{"formula": "Ti4Cu5Ag7", "sg": "P-43m, #215", "xc": "EAM (force field)", "remark": "doubtful: the cell and its end members may not have kept one structure", "enthalpy of mixing ΔH_mix from the Fm-3m end members TiCu3 and TiAg3 [meV per atom]": 48.77}
{"formula": "Ti4CuAg11", "sg": "Pm-3m, #221", "xc": "DFT (r2SCAN)", "remark": "doubtful: the cell and its end members may not have kept one structure", "enthalpy of mixing ΔH_mix from the Fm-3m end members TiCu3 and TiAg3 [meV per atom]": 20.57}